DFT results

scalar-relativistic LDA run on helium–manganese neutral-atom pair in isolation, lowest state found, referenced to the free atoms (remark: not checked against measurements) finished: interaction potential at an internuclear distance of 0.25 Å = 747.1 eV, interaction potential at an internuclear distance of 0.3 Å = 491.5 eV, interaction potential at an internuclear distance of 0.35 Å = 333.4 eV, interaction potential at an internuclear distance of 0.4 Å = 232.8 eV, interaction potential at an internuclear distance of 0.45 Å = 167.1 eV, interaction potential at an internuclear distance of 0.5 Å = 123.1 eV
scalar-relativistic LDA run on an isolated pair of neutral H and Ga atoms, lowest electronic state found, relative to the separate atoms (remark: not checked against measurements) finished: interaction potential at an internuclear distance of 0.25 Å = 414.3 eV, interaction potential at an internuclear distance of 0.3 Å = 267.4 eV, interaction potential at an internuclear distance of 0.35 Å = 180.1 eV, interaction potential at an internuclear distance of 0.4 Å = 126.1 eV, interaction potential at an internuclear distance of 0.45 Å = 91.33 eV, interaction potential at an internuclear distance of 0.5 Å = 67.93 eV
scalar-relativistic Hartree-Fock run on titanium–barium neutral-atom pair in isolation, lowest state found, referenced to the free atoms (remark: not checked against measurements) finished: interaction potential at an internuclear distance of 2.2 Å = 3.750 eV, interaction potential at an internuclear distance of 2.4 Å = 2.380 eV, interaction potential at an internuclear distance of 2.6 Å = 1.515 eV
scalar-relativistic PBE0 run on an isolated pair of neutral Rb and Sb atoms, lowest electronic state found, relative to the separate atoms (remark: not checked against measurements) finished: interaction potential at an internuclear distance of 2.2 Å = 2.961 eV, interaction potential at an internuclear distance of 2.4 Å = 1.438 eV, interaction potential at an internuclear distance of 2.6 Å = 0.207 eV, interaction potential at an internuclear distance of 2.8 Å = -0.441 eV, interaction potential at an internuclear distance of 3 Å = -0.896 eV
scalar-relativistic Hartree-Fock run on arsenic–thallium neutral-atom pair in isolation, lowest state found, referenced to the free atoms (remark: not checked against measurements) finished: interaction potential at an internuclear distance of 0.8 Å = 594.1 eV, interaction potential at an internuclear distance of 0.9 Å = 366.4 eV, interaction potential at an internuclear distance of 1 Å = 227.3 eV
scalar-relativistic PBE0 run on an isolated pair of neutral Ni and W atoms, lowest electronic state found, relative to the separate atoms (remark: not checked against measurements) finished: interaction potential at an internuclear distance of 0.35 Å = 7386.7 eV, interaction potential at an internuclear distance of 0.4 Å = 4971.1 eV, interaction potential at an internuclear distance of 0.45 Å = 3461.9 eV, interaction potential at an internuclear distance of 0.5 Å = 2478.3 eV, interaction potential at an internuclear distance of 0.6 Å = 1324.8 eV, interaction potential at an internuclear distance of 0.7 Å = 714.9 eV
scalar-relativistic Hartree-Fock run on magnesium–iodine neutral-atom pair in isolation, lowest state found, referenced to the free atoms (remark: not checked against measurements) finished: interaction potential at an internuclear distance of 1.1 Å = 76.83 eV, interaction potential at an internuclear distance of 1.2 Å = 53.31 eV, interaction potential at an internuclear distance of 1.3 Å = 37.67 eV, interaction potential at an internuclear distance of 1.4 Å = 26.69 eV, interaction potential at an internuclear distance of 1.5 Å = 18.66 eV, interaction potential at an internuclear distance of 1.6 Å = 12.68 eV
scalar-relativistic r2SCAN run on chlorine–scandium neutral-atom pair in isolation, lowest state found, referenced to the free atoms (remark: not checked against measurements) finished: interaction potential at an internuclear distance of 1.6 Å = 2.820 eV, interaction potential at an internuclear distance of 1.8 Å = -2.091 eV, interaction potential at an internuclear distance of 2 Å = -4.219 eV
scalar-relativistic MP2 run on an isolated pair of neutral Ar and W atoms, lowest electronic state found, relative to the separate atoms (remark: not checked against measurements) finished: interaction potential at an internuclear distance of 0.9 Å = 220.3 eV
scalar-relativistic LDA run on molybdenum–barium neutral-atom pair in isolation, lowest state found, referenced to the free atoms (remark: not checked against measurements) finished: interaction potential at an internuclear distance of 0.8 Å = 640.4 eV, interaction potential at an internuclear distance of 0.9 Å = 406.4 eV, interaction potential at an internuclear distance of 1 Å = 263.7 eV, interaction potential at an internuclear distance of 1.1 Å = 171.0 eV, interaction potential at an internuclear distance of 1.2 Å = 112.2 eV, interaction potential at an internuclear distance of 1.3 Å = 72.94 eV
scalar-relativistic Hartree-Fock run on boron–phosphorus neutral-atom pair in isolation, lowest state found, referenced to the free atoms (remark: not checked against measurements) finished: interaction potential at an internuclear distance of 0.7 Å = 84.99 eV, interaction potential at an internuclear distance of 0.8 Å = 56.26 eV, interaction potential at an internuclear distance of 0.9 Å = 37.43 eV, interaction potential at an internuclear distance of 1 Å = 24.02 eV, interaction potential at an internuclear distance of 1.1 Å = 14.51 eV, interaction potential at an internuclear distance of 1.2 Å = 8.118 eV
scalar-relativistic ωB97M-V run on gallium–germanium neutral-atom pair in isolation, lowest state found, referenced to the free atoms (remark: not checked against measurements) finished: interaction potential at an internuclear distance of 2 Å = -0.804 eV, interaction potential at an internuclear distance of 2.2 Å = -1.795 eV
scalar-relativistic ωB97M-V run on neon–phosphorus neutral-atom pair in isolation, lowest state found, referenced to the free atoms (remark: not checked against measurements) finished: interaction potential at an internuclear distance of 1.4 Å = 6.582 eV, interaction potential at an internuclear distance of 1.5 Å = 4.880 eV, interaction potential at an internuclear distance of 1.6 Å = 3.765 eV, interaction potential at an internuclear distance of 1.8 Å = 2.525 eV, interaction potential at an internuclear distance of 2 Å = 1.560 eV, interaction potential at an internuclear distance of 2.2 Å = 0.835 eV
scalar-relativistic PBE0 run on an isolated pair of neutral Si and Ag atoms, lowest electronic state found, relative to the separate atoms (remark: not checked against measurements) finished: interaction potential at an internuclear distance of 1.8 Å = 0.982 eV, interaction potential at an internuclear distance of 2 Å = -0.944 eV, interaction potential at an internuclear distance of 2.2 Å = -1.659 eV
scalar-relativistic MP2 run on molybdenum–lutetium neutral-atom pair in isolation, lowest state found, referenced to the free atoms (remark: not checked against measurements) finished: interaction potential at an internuclear distance of 0.4 Å = 6850.5 eV, interaction potential at an internuclear distance of 0.45 Å = 4805.1 eV, interaction potential at an internuclear distance of 0.5 Å = 3381.4 eV, interaction potential at an internuclear distance of 0.6 Å = 1757.5 eV, interaction potential at an internuclear distance of 0.7 Å = 990.2 eV, interaction potential at an internuclear distance of 0.8 Å = 580.6 eV
scalar-relativistic PBE0 run on titanium–molybdenum neutral-atom pair in isolation, lowest state found, referenced to the free atoms (remark: not checked against measurements) finished: interaction potential at an internuclear distance of 1.2 Å = 34.29 eV, interaction potential at an internuclear distance of 1.3 Å = 18.66 eV, interaction potential at an internuclear distance of 1.4 Å = 9.240 eV, interaction potential at an internuclear distance of 1.5 Å = 3.896 eV, interaction potential at an internuclear distance of 1.6 Å = 0.816 eV, interaction potential at an internuclear distance of 1.8 Å = -1.365 eV
scalar-relativistic Hartree-Fock run on ruthenium–thallium neutral-atom pair in isolation, lowest state found, referenced to the free atoms (remark: not checked against measurements; lacks spin-orbit coupling, which matters here) finished: interaction potential at an internuclear distance of 1.8 Å = 12.23 eV, interaction potential at an internuclear distance of 2 Å = 5.373 eV, interaction potential at an internuclear distance of 2.2 Å = 2.266 eV, interaction potential at an internuclear distance of 2.4 Å = 0.764 eV
scalar-relativistic r2SCAN run on chromium–germanium neutral-atom pair in isolation, lowest state found, referenced to the free atoms (remark: not checked against measurements) finished: interaction potential at an internuclear distance of 1.2 Å = 39.77 eV, interaction potential at an internuclear distance of 1.3 Å = 24.68 eV, interaction potential at an internuclear distance of 1.4 Å = 15.20 eV, interaction potential at an internuclear distance of 1.5 Å = 9.128 eV, interaction potential at an internuclear distance of 1.6 Å = 5.190 eV, interaction potential at an internuclear distance of 1.8 Å = 0.986 eV
scalar-relativistic ωB97M-V run on manganese–silver neutral-atom pair in isolation, lowest state found, referenced to the free atoms (remark: not checked against measurements) finished: interaction potential at an internuclear distance of 0.6 Å = 1026.3 eV, interaction potential at an internuclear distance of 0.7 Å = 566.8 eV, interaction potential at an internuclear distance of 0.8 Å = 331.1 eV, interaction potential at an internuclear distance of 0.9 Å = 202.9 eV, interaction potential at an internuclear distance of 1 Å = 128.5 eV, interaction potential at an internuclear distance of 1.1 Å = 83.60 eV
scalar-relativistic CCSD(T) run on sodium–tin neutral-atom pair in isolation, lowest state found, referenced to the free atoms (remark: not checked against measurements; the basis may hold a barely bound electron too tightly) finished: interaction potential at an internuclear distance of 0.2 Å = 9932.9 eV
scalar-relativistic r2SCAN run on gallium–bromine neutral-atom pair in isolation, lowest state found, referenced to the free atoms (remark: not checked against measurements) finished: interaction potential at an internuclear distance of 2 Å = -3.421 eV
scalar-relativistic MP2 run on nitrogen–scandium neutral-atom pair in isolation, lowest state found, referenced to the free atoms (remark: not checked against measurements; the basis may hold a barely bound electron too tightly) finished: interaction potential at an internuclear distance of 0.5 Å = 386.9 eV
scalar-relativistic MP2 run on aluminum–manganese neutral-atom pair in isolation, lowest state found, referenced to the free atoms (remark: not checked against measurements; less sure, as one determinant describes the pair poorly) finished: interaction potential at an internuclear distance of 0.8 Å = 157.9 eV, interaction potential at an internuclear distance of 1.1 Å = 38.51 eV
scalar-relativistic CCSD(T) run on Ru–Ru pair (neutral atoms, isolated), lowest state found, referenced to the free atoms (remark: not checked against measurements; less sure, as one determinant describes the pair poorly) finished: interaction potential at an internuclear distance of 0.45 Å = 3812.2 eV, interaction potential at an internuclear distance of 1.3 Å = 36.01 eV, interaction potential at an internuclear distance of 1.4 Å = 18.98 eV